First-principles data

formula	space group	system	theory	remark	result
La5Cu4P4O4Cl2	I4/mmm	-	r2SCAN+SOC	-	near-Fermi-level density of states (DOS, window half-width ≈ 0.4 eV) 0.169 states/eV per atom
tetragonal Cu3FeZr4	P4/mmm	(110) surface plane, 9.0 Å film	PBEsol	-	⟨dNN⟩ 2.621 angstrom; z_max − z_min of the slab's atomic positions 6.852 angstrom; shortest nearest-neighbor distance 2.499 angstrom
triclinic Bi2Ni4Sb2AsP3	P1	-	HSE06	-	near-Fermi-level density of states (DOS, window half-width ≈ 0.4 eV) 0.259 states/eV per atom
Ta2Mo	P-3m1	-	PBEsol	-	bulk modulus B0 230 GPa
monoclinic MnTiO4	P2_1/c	neutral Ti antisite on the Mn site, 36-atom cell	DD-RSH-CAM	-	calculated largest spacing between adjacent energy levels near the Fermi level 2.400 eV; calculated E_LUMO − E_HOMO 2.400 eV; net spin magnetic moment per cell 3 μB; highest spin moment of any atom 2.909 μB
cubic FeYF6	Fm-3m	(110) surface plane, 8.7 Å film	PET-OMat-S (machine-learned potential)	-	specific surface energy 1.1 J m⁻²
monoclinic Ti6O11Cl	Cm	far pair	optPBE-vdW	doubtful: it includes the strain energy of another functional's geometry	pair interaction energy (negative = attractive) 1.375 eV
TaMn4Rh	F-43m	Cr substituting for Mn, 1 in 16	r²SCAN	doubtful: the average over energy may be far from the value at the Fermi level itself, and can even change the other way	near-Fermi-level density of states (DOS, window half-width ≈ 0.4 eV) 1.081 states/eV per atom
lithium niobite (LiNbO2)	-	Mn dopant on a Li site, 12.5% Mn	r²SCAN	-	cell parameter a 2.909 angstrom; c lattice constant 10.58 angstrom; mean distance between the dopant and its 6 nearest neighbours 2.143 angstrom; per-atom volume change ΔV/V0 1.786 %
Mg8Pt2Bi3	Cmmm	(110) surface, 15.3 Å film	r²SCAN	-	WF 3.4 eV
tetragonal CuRu4Ti5	P4/m	(110) surface plane, 14.4 Å film	HISS	-	WF 3.8 eV
monoclinic Sn2Au3Pd2	C2/m	(100) surface plane, 9.2 Å film	LDA	doubtful	near-Fermi-level density of states (DOS, window half-width ≈ 0.2 eV) 0.288 states/eV per atom
trigonal Al2Pd4Mg3	P-3m1	Ni dopant on a Pd site (8-fold site), 1 in 16	PET-OMat-S (machine-learned potential)	-	substitutional energy 0.9 eV
trigonal Mo3NbSSe7	P3m1	Sb dopant on a S site, 1 in 4	LDA	-	near-Fermi-level density of states (DOS, window half-width ≈ 0.4 eV) 0.306 states/eV per atom
ramsdellite TiO2	Pnma	-	r²SCAN	-	median photon energy hν for optical transitions 6.066 eV
orthorhombic ordered InP0.4As0.6	F222	Se dopant on an As site (site 2 of 2), 1 in 9	r2SCAN+D3(BJ)	doubtful: it includes the strain energy of another functional's geometry	substitutional energy 0.3 eV